At the HSE06+D3(BJ) level, AuC6F5 (Cmcm) shows a strong-absorption onset (α = 10 μm⁻¹) of 3.477 eV, a reflectance at 589 nm of 11.17 %, an index of refraction n for 589 nm light of 2.004, a k (589 nm) of 0.000, an index of refraction n for 193 nm light of 1.234 and a k (193 nm) of 0.891.
At the mBEEF level, LuN4O2Ta2Y (Fmm2) (on the lattice of LaLuTa2N4O2) shows a strong-absorption onset (α = 10 μm⁻¹) of 2.009 eV, a reflectance at 589 nm of 32.48 %, an index of refraction n for 589 nm light of 3.538, a k (589 nm) of 0.605, an index of refraction n for 193 nm light of 2.102 and a k (193 nm) of 1.467.
According to DFT (PBEsol), Li2MgS4Si (P1) has a strong-absorption onset (α = 10 μm⁻¹) of 3.766 eV, a reflectance at 589 nm of 16.68 %, an index of refraction n for 589 nm light of 2.381, a k (589 nm) of 0.000, an index of refraction n for 193 nm light of 2.426 and a k (193 nm) of 1.596.
According to DFT (r2SCAN), the zirconium titanium palladium silicide ZrTiPd2Si2 (R3m) (+2.4% biaxial strain in the (11-20) plane, other dimensions held) has a strong-absorption onset (α = 10 μm⁻¹) of 1.559 eV, a reflectance at 589 nm of 57.17 %, an index of refraction n for 589 nm light of 5.476, a k (589 nm) of 3.033, an index of refraction n for 193 nm light of 1.426 and a k (193 nm) of 2.683.
At the DFT (PBEsol) level, BeHgZnS3 (Imm2) shows a strong-absorption onset (α = 10 μm⁻¹) of 2.422 eV, a reflectance at 589 nm of 26.35 %, an index of refraction n for 589 nm light of 3.094, a k (589 nm) of 0.206, an index of refraction n for 193 nm light of 2.785 and a k (193 nm) of 2.118.
According to r²SCAN+D3(BJ), the magnesium aluminum tin oxide MgAl2SnO6 (P-3m1) has a strong-absorption onset (α = 10 μm⁻¹) of 5.361 eV, a reflectance at 589 nm of 8.645 %, an index of refraction n for 589 nm light of 1.827, a k (589 nm) of 0.084, an index of refraction n for 193 nm light of 1.977 and a k (193 nm) of 0.284.
At the hybrid DFT (HSE06) level, Al2PSb (I-42d) (at 0.5 GPa) shows a strong-absorption onset (α = 10 μm⁻¹) of 3.028 eV, a reflectance at 589 nm of 27.33 %, an index of refraction n for 589 nm light of 3.189, a k (589 nm) of 0.077, an index of refraction n for 193 nm light of 1.463 and a k (193 nm) of 2.737.
At the DFT (PBEsol) level, chalcopyrite AgAlSe2 (+1% uniaxial strain along [001]) shows a strong-absorption onset (α = 10 μm⁻¹) of 2.650 eV, a reflectance at 589 nm of 26.25 %, an index of refraction n for 589 nm light of 3.084, a k (589 nm) of 0.221, an index of refraction n for 193 nm light of 2.024 and a k (193 nm) of 2.078. When unstrained AgAlSe2 (chalcopyrite, I-42d) is measured, the refractive index is 2.47.
According to DFT (r2SCAN), the thallium lithium aluminum hydride Tl2LiAlH6 (Fm-3m) has a strong-absorption onset (α = 10 μm⁻¹) of 3.505 eV, a reflectance at 589 nm of 22.11 %, an index of refraction n for 589 nm light of 2.775, a k (589 nm) of 0.006, an index of refraction n for 193 nm light of 1.212 and a k (193 nm) of 2.529.
At the HSE03 level, SnCdSSe (P2/m) shows a strong-absorption onset (α = 10 μm⁻¹) of 1.661 eV, a reflectance at 589 nm of 48.80 %, an index of refraction n for 589 nm light of 4.752, an index of refraction n for 193 nm light of 1.090 and a k (193 nm) of 1.871.
According to hybrid DFT (HSE06), AsK2O4Y (P2/m) has a strong-absorption onset (α = 10 μm⁻¹) of 4.573 eV, a reflectance at 589 nm of 13.91 %, an index of refraction n for 589 nm light of 2.190, a k (589 nm) of 0.000, an index of refraction n for 193 nm light of 2.199 and a k (193 nm) of 0.770.
At the DFT (PBEsol) level, the magnesium zinc cadmium oxide Mg2ZnCdO4 (C2/m) shows a strong-absorption onset (α = 10 μm⁻¹) of 3.340 eV, a reflectance at 589 nm of 14.44 %, an index of refraction n for 589 nm light of 2.226, a k (589 nm) of 0.007, an index of refraction n for 193 nm light of 2.006 and a k (193 nm) of 0.735.
According to RS-DDH, CuFSeSr (P4/nmm) (+1.5% biaxial strain in the (001) plane) has a strong-absorption onset (α = 10 μm⁻¹) of 3.541 eV, a reflectance at 589 nm of 17.02 %, an index of refraction n for 589 nm light of 2.405, a k (589 nm) of 0.000, an index of refraction n for 193 nm light of 2.149 and a k (193 nm) of 1.188.
According to DFT (r2SCAN), the cesium gold rhodium fluoride Cs2AuRhF6 (Fm-3m) has a strong-absorption onset (α = 10 μm⁻¹) of 1.965 eV, a reflectance at 589 nm of 24.33 %, an index of refraction n for 589 nm light of 2.608, a k (589 nm) of 0.876, an index of refraction n for 193 nm light of 1.746 and a k (193 nm) of 0.601.
At the DFT (r2SCAN) level, MgCdZnSe3 (P63mc) (at 1.5 GPa) shows a strong-absorption onset (α = 10 μm⁻¹) of 3.257 eV, a reflectance at 589 nm of 19.75 %, an index of refraction n for 589 nm light of 2.588, a k (589 nm) of 0.162, an index of refraction n for 193 nm light of 2.413 and a k (193 nm) of 1.626.
According to DFT (PBEsol), the silver tantalum oxide AgTaO3 (C2/m) has a strong-absorption onset (α = 10 μm⁻¹) of 2.954 eV, a reflectance at 589 nm of 19.41 %, an index of refraction n for 589 nm light of 2.575, a k (589 nm) of 0.026 and an index of refraction n for 193 nm light of 1.986.
According to r²SCAN+rVV10, 2H-WTe2 (P63/mmc) (-0.75% uniaxial strain along [11-20]) (remark: doubtful) has a strong-absorption onset (α = 10 μm⁻¹) of 1.486 eV.
At the HSE06+D3(BJ) level, HfS3Se3TiZr (Cm) shows a strong-absorption onset (α = 10 μm⁻¹) of 1.692 eV, a reflectance at 589 nm of 39.23 %, an index of refraction n for 589 nm light of 4.136, a k (589 nm) of 0.919, an index of refraction n for 193 nm light of 2.199 and a k (193 nm) of 1.736.
According to r²SCANh, Pb2SeTe3Zn2 (P-4m2) (at 1.5 GPa) has a strong-absorption onset (α = 10 μm⁻¹) of 1.873 eV, a reflectance at 589 nm of 32.30 %, an index of refraction n for 589 nm light of 3.537, a k (589 nm) of 0.561, an index of refraction n for 193 nm light of 1.471 and a k (193 nm) of 2.119.
According to N12, epsilon-FeSi (P2_13) (-4.5% biaxial strain in the (110) plane, other dimensions held) has a strong-absorption onset (α = 10 μm⁻¹) of 0.258 eV, a reflectance at 589 nm of 48.33 %, an index of refraction n for 589 nm light of 3.884, a k (589 nm) of 2.493, an index of refraction n for 193 nm light of 2.688 and a k (193 nm) of 2.315.
At the r²SCAN+D3(BJ) level, the zirconium selenide ZrSe3 (P2_1/m) (+3% biaxial strain in the (001) plane) shows a strong-absorption onset (α = 10 μm⁻¹) of 1.918 eV, a reflectance at 589 nm of 31.67 %, an index of refraction n for 589 nm light of 3.441, an index of refraction n for 193 nm light of 1.469 and a k (193 nm) of 2.133.
At the evGW0@r²SCAN level, 8H-CSi shows a strong-absorption onset (α = 10 μm⁻¹) of 5.627 eV, a reflectance at 589 nm of 19.05 %, an index of refraction n for 589 nm light of 2.549, a k (589 nm) of 0.000, an index of refraction n for 193 nm light of 3.721 and a k (193 nm) of 0.573. Experiment gives CSi (phase not stated) a refractive index of 2.654.
According to DFT (PBEsol), As2Ga2ORb2 (C2/m) (on the lattice of Rb2In2As2O) has a strong-absorption onset (α = 10 μm⁻¹) of 1.394 eV, a reflectance at 589 nm of 30.51 %, an index of refraction n for 589 nm light of 3.241, a k (589 nm) of 0.818, an index of refraction n for 193 nm light of 1.031 and a k (193 nm) of 1.798.
According to hybrid DFT (HSE06), SeSnTeTl2 (P2_1/m) (on the lattice of K2SnSeTe) (remark: doubtful) has a strong-absorption onset (α = 10 μm⁻¹) of 1.448 eV and a reflectance at 589 nm of 36.11 %.